Calculated properties

Calculations on a surface Ru atom (bonded to 9 Ru, and to C of the adsorbate; level with the adsorbate-free surface's top heavy atom; one of 6 alike) beside reacted AlMe3 (split into CH3Al (on Ru) and 2 × CH3 (on Ru)) on adsorbate-free Ru(0001) (adsorbed at a surface density of 0.99 × 10¹⁴ per cm²) with RPBE ΔSCF on r2SCAN+rVV10 geometries (remark: its lab check passed, but had no case like this; other products may be lower) yield a core-level Ru 3d5/2 binding energy (from the Fermi level, calibrated to one measured line) of 279.74 eV and a core-level Ru 3d5/2 binding-energy shift (relative to the substrate's own line) of -0.25 eV.